Heusler YCu2In [Fm-3m]; DFT-PBEsol; temperature coefficient of resistivity (TCR) due to electron-phonon scattering at 300 K 0.35 % per K
AuZn5 [P-62m, #189]; DFT-PBEsol; temperature coefficient of resistivity (TCR) due to electron-phonon scattering at 300 K 0.35 % per K
FeB-type titanium monoboride; DFT-PBEsol; temperature coefficient of resistivity (TCR) due to electron-phonon scattering at 300 K 0.47 % per K
Ni3InSnSe2 [R-3m]; DFT-PBEsol; temperature coefficient of resistivity (TCR) due to electron-phonon scattering at 300 K 0.36 % per K
Pd5SiBi [P4/mmm, #123]; DFT-PBEsol; temperature coefficient of resistivity (TCR) due to electron-phonon scattering at 300 K 0.35 % per K
SrPd2Si2 [I4/mmm, #139]; DFT-PBEsol; temperature coefficient of resistivity (TCR) due to electron-phonon scattering at 300 K 0.36 % per K
TiCuSn [P63mc, #186]; DFT-PBEsol; temperature coefficient of resistivity (TCR) due to electron-phonon scattering at 300 K 0.37 % per K
Ba2Sb [I4/mmm, #139]; DFT-PBEsol; temperature coefficient of resistivity (TCR) due to electron-phonon scattering at 300 K 0.34 % per K
CeHf3N4 [R-3m]; DFT-PBEsol; temperature coefficient of resistivity (TCR) due to electron-phonon scattering at 300 K 0.43 % per K
Th2Zn [I4/mcm]; DFT-PBEsol; temperature coefficient of resistivity (TCR) due to electron-phonon scattering at 300 K 0.34 % per K
CeB2 [P6/mmm, #191]; DFT-PBEsol; temperature coefficient of resistivity (TCR) due to electron-phonon scattering at 300 K 0.39 % per K
TiTa2NbB4 [Pmm2, #25]; DFT-PBEsol; temperature coefficient of resistivity (TCR) due to electron-phonon scattering at 300 K 0.47 % per K